In2PAs [R-3m], (11-20) surface, 3.9 Å film by MS2 (remark: doubtful: it includes the strain energy of another functional's geometry) -> surface energy 0.52 J/m²
LiNbO3-type LiOsO3 [R3c], (11-20) surface, 7.6 Å film by GGA-PBE (remark: doubtful: it includes the strain energy of another functional's geometry) -> surface energy 1.22 J/m²
β-BaZn2As2 [I4/mmm], (101) surface, 11.7 Å film by r2SCAN meta-GGA (remark: doubtful: it includes the strain energy of another functional's geometry) -> surface energy 0.63 J/m²
CaBe2Ge2-type Ni2LaAs2, (100) facet, 6.3 Å film by GGA-PBEsol -> surface energy 1.17 J/m²
CuPt-ordered Ga2PAs [R3m], (11-20) surface, 6.0 Å film by PBE+D3(BJ) (remark: doubtful: it includes the strain energy of another functional's geometry) -> surface energy 0.92 J/m²
B20 nickel monosilicide [No. 198], (001) facet, 6.7 Å film by GGA-PBEsol -> surface energy 1.13 J/m²
Al2GeSiO7 [No. 8], (010) facet, 3.9 Å film by rigid-ion Morse (force field) -> surface energy 2.70 J/m²
Cd3MgS2Te2 [No. 160], (11-20) facet, 10.8 Å film by GGA-PBEsol -> surface energy 0.28 J/m²
PbMg [No. 51], (001) facet, 10.7 Å film by GGA-PBE (remark: doubtful: it includes the strain energy of another functional's geometry) -> surface energy 0.34 J/m²
Cr2AsSb [No. 187], (11-20) facet, 5.7 Å film by GGA-PBE -> surface energy 1.12 J/m²
LiNbO3-type lithium tantalate, (11-20) facet, 10.3 Å film by GGA-PBE (remark: doubtful: it includes the strain energy of another functional's geometry) -> surface energy 1.14 J/m²
ZnMgF4 [No. 65], (100) facet, 13.4 Å film by SevenNet-0 (machine-learned potential) -> surface energy 0.44 J/m²
TiIrO4 [Cmmm], (100) surface, 12.8 Å film by GGA-PBEsol -> surface energy 1.43 J/m²
HgZnSTe [No. 156], (11-20) facet, 6.5 Å film by PBE+D3 (remark: doubtful: it includes the strain energy of another functional's geometry) -> surface energy 0.40 J/m²
InCdAg [No. 69], (110) facet, 7.0 Å film by SevenNet-l3i5 (machine-learned potential) -> surface energy 0.46 J/m²
L12 La3In [Pm-3m], (111) surface, 14.7 Å film by r2SCAN meta-GGA -> surface energy 0.79 J/m²
B1 zinc oxide, (001) facet, 6.4 Å film by GGA-PBEsol -> surface energy 0.76 J/m²
GaInS3 [No. 155], (10-10) facet, 3.7 Å film by GGA-PBE -> surface energy 0.02 J/m²
NbW2Mo2 [C2/m], (100) surface, 13.1 Å film by MACE-MPA-0 (machine-learned potential) -> surface energy 3.73 J/m²
Ni2O3 (nickel(III) oxide) [No. 167], (0001) facet, 4.4 Å film by GGA-PBE -> surface energy 0.66 J/m²
bcc iron, (110) facet, 10.0 Å film by GGA-PBEsol (remark: doubtful: it includes the strain energy of another functional's geometry) -> surface energy 2.90 J/m² [experiment: Fe (Im-3m): mean surface energy 2.1 J/m² (generally measured just below the melting point)]
Zr3N2 [No. 167], (0001) facet, 5.2 Å film by GGA-PBE -> surface energy 2.43 J/m²
Nb2AsP [Imm2], (010) surface, 6.9 Å film by PET-OMat-S (machine-learned potential) -> surface energy 2.31 J/m²
PtPdGeSi [Pmc21], (010) surface, 6.1 Å film by r²SCAN+SOC (remark: doubtful: it includes the strain energy of another functional's geometry) -> surface energy 1.62 J/m²